Simulation summary

r²SCAN+rVV10 run on fluorinated (-111) surface of monoclinic HfO2 with 18.3 F atoms per nm², ligand transfer F* + Ga(CH3)3 → CH3* + GaF(CH3)2, which hands CH3 to a top Hf atom (originally bonded to 5 F and 3 O), 1.31 nm² cell (remark: the starting site has a lower form; the surface is metastable, as it has a lower form) finished: Bader charge of the reacting Hf atom at the transition state = 2.75 e, Bader charge of the reacting F atom at the transition state = -0.74 e, Bader charge of the reacting Ga atom at the transition state = 1.46 e, Bader charge of the reacting C atom at the transition state = -0.50 e